DFT results

TlSb2O6 (P-31m) / r2SCAN / cell volume per atom: 14.2 Å^3/atom
RhTeBr (P3m1, #156) / PBE / cell volume per atom: 29.5 Å^3/atom
KAlWO5 (P-3m1) / r2SCAN / cell volume per atom: 14.8 Å^3/atom
Tl2Si(BO3)2 (R-3m) / r2SCAN / cell volume per atom: 13.5 Å^3/atom